Calculated properties

Within r2SCAN meta-GGA, AlNSc2Ti (No. 123) is found to have a C11 of 243 GPa, a C12 of 36.0 GPa, a C13 of 77.3 GPa, a C33 of 279 GPa, a C44 of 89.5 GPa and a C66 of 82.5 GPa.
GeLa6S5 (No. 12) was studied in HSE06 hybrid DFT, where its computed energy band gap equals 0.00 eV.
Within r2SCAN meta-GGA, CoCrRuSi (No. 216) is found to have a rigidity modulus of 89.8 GPa, a modulus of elasticity of 241 GPa, a Poisson's ratio ν of 0.34, a mass density of 8.35 g/cc, a bulk modulus B of 250 GPa and an AU of 2.2.
Within r2SCAN meta-GGA, Ga9Ni3Sc2 (No. 15) is found to have a worst-axis ρ0λ of 28.6 ×10⁻¹⁶ Ω m².
Co2MnNZn (No. 123) was studied in r2SCAN meta-GGA, where its abs. cross section per particle volume (small sphere in water, 400–700 nm) equals 16 μm²/μm³ and its abs. cross section per particle volume (small sphere in water, 700–1350 nm) equals 6.1 μm²/μm³.
MgN2Zr (No. 62) was studied in r2SCAN meta-GGA, where its absolute value of the nuclear quadrupole coupling constant of zirconium equals 13.3 MHz and its Zr NQR frequency ν_NQR (highest line) equals 3.61 MHz.
FePdRh2 (No. 123) was studied in r2SCAN meta-GGA, where its ⟨V_Bader⟩(Fe) equals 9.8 Å³, its ⟨V_Bader⟩(Rh) equals 15.2 Å³ and its ⟨V_Bader⟩(Pd) equals 14.8 Å³.
Within r2SCAN+U, FeO8Rh3Zn2 (No. 166) is found to have a me* of 14.00 mₑ.
Within r2SCAN meta-GGA, the Mössbauer signal from 119Sn nuclei in BaLaSn3 (No. 63) is found to have a ⟨δ⟩ relative to CaSnO3 or SnO2 of 2.16 mm/s.
Cl5K2PbRb (No. 71) was studied in r2SCAN+rVV10, where its computed direct gap Eg^dir equals 3.63 eV and its computed electronic band gap Eg with SOC included equals 2.82 eV.
Within r2SCAN+rVV10, Ba3RhZn (No. 59) is found to have a minimum Rh–Zn interatomic distance of 2.48 angstrom and a minimum Ba–Rh interatomic distance of 3.13 angstrom.
AuSbSrTe3 (No. 11) was studied in r2SCAN+rVV10, where its ΔE_hull equals 88 meV/atom, its E_coh per atom equals 3.34 eV per atom, its mass density equals 7.03 g/cc and its spin-orbit-corrected formation energy per atom equals -0.653 eV per atom.
CrMgSe2 (No. 123) was studied in r2SCAN meta-GGA, where its principal EFG component Vzz at the Mg site equals 0.04 ×10²¹ V/m².
Within r2SCAN meta-GGA, Fe2Pd7Pt2 (No. 2) is found to have a magnetic moment per atom of 0.89 Bohr magnetons per atom.
Br4Cs2I2Pu (No. 12) was studied in r2SCAN+U, where its magnetic moment per atom equals 0.00 Bohr magnetons per atom.
Cl4NpO (No. 87) was studied in r2SCAN+rVV10, where its spacing between the uppermost valence band and the next one of like spin equals 0.05 eV.
K7NbP4 (No. 31) was studied in r2SCAN+rVV10, where its n-type DOS effective mass equals 6.6 mₑ, its CB effective density of states at room temperature equals 4.2e+20 cm^-3, its energy separation between the two lowest conduction bands equals 0.00 eV, its hole effective mass equals 5.3 mₑ, its hole DOS effective mass equals 5.9 mₑ and its effective density of states in the valence band at room temperature equals 3.6e+20 cm^-3.
Within r2SCAN meta-GGA, Rh6IrPd (P4/mmm) is found to have a spectral extent of optical hyperbolicity of 0.00 eV and a ⟨ε2^inter⟩ (800–2500 nm) of 98.
Na3O8PdSc3 (No. 166) was studied in r2SCAN meta-GGA, where its Bader partial charge averaged over Na sites equals 0.87 e, its Bader partial charge averaged over Pd sites equals 1.38 e, its Bader partial charge averaged over Sc sites equals 2.07 e and its Bader partial charge averaged over O sites equals -1.27 e.
NaVOF4·H2O (No. 33) was studied in r2SCAN meta-GGA, where its hole effective mass along b equals 8.2 mₑ and its c-axis hole mass mh,c equals 19 mₑ.
Ir3La2Si (No. 166) was studied in r2SCAN meta-GGA, where its ⟨V_Bader⟩(La) equals 18.6 Å³, its ⟨V_Bader⟩(Ir) equals 20.6 Å³ and its ⟨V_Bader⟩(Si) equals 13.4 Å³.
Within r2SCAN+rVV10 shifted to the HSE06 gap, As2HfRb2S6 (No. 147) is found to have a refractive index at 589 nm (E ⊥ c) of 2.84 and a RI at 589 nm (along c) of 2.29.
Within r2SCAN meta-GGA, TiVW2 (No. 216) is found to have a ⟨V_Bader⟩(Ti) of 10.0 Å³, a ⟨V_Bader⟩(V) of 11.5 Å³ and a ⟨V_Bader⟩(W) of 20.2 Å³.
Y8As3NSe4 (R-3m) was studied in r2SCAN meta-GGA, where its ⟨V_Bader⟩(Y) equals 15.6 Å³, its ⟨V_Bader⟩(As) equals 31.9 Å³, its ⟨V_Bader⟩(N) equals 20.4 Å³ and its ⟨V_Bader⟩(Se) equals 32.1 Å³.